formula & system & method & remark & result \\
\hline
a shorted capacitor of tetragonal (P4mm) PbTiO3 (001) between SrO-ended SrRuO3(001) electrodes & 17 cation planes thick, ending in TiO2, cubic perovskite SrRuO3 strained to fit the film, abrupt single-domain model, with Al in place of all the outermost cations at its top interface, polarized toward the top interface & PBEsol on r²SCAN+rVV10 geometries & not checked against measurements; carriers spilled into the film in r2SCAN+rVV10, so barriers and fields reflect a pinned band edge, not the interface; sensitive to spin in the reference capacitor; carriers spilled into the film in r2SCAN+rVV10, so barriers and fields reflect a pinned band edge, not the interface in the reference capacitor & top-interface CBO shift from the stoichiometric-interface value 0.90 eV \\
a-In-Ga-Zn-O (In:Ga:Zn = 1:4:1) containing an O_i defect & charge -1, with O bonded to Ga at 2.02 Å, In at 2.10 Å, In at 2.20 Å & r²SCAN & a learned potential made the glass & Bader charge on that O atom -0.92 e \\
a single Mo adatom on Rh(111) & unreacted with the surface & r²SCAN+rVV10 & this method missed its lab check; the slab's magnetism may be an artefact & binding energy relative to the free atom (positive = bound) 4.52 eV \\
gaseous [Ag(OH)]2 & - & PBE0-D3(BJ) & - & d(Ag-O), centre to ligand 2.217 Å; intrinsic atomic orbital (IAO) charge of the central Ag atom 0.68 e; QTAIM charge on the central Ag 0.62 e; internuclear distance between the central atoms 2.846 Å \\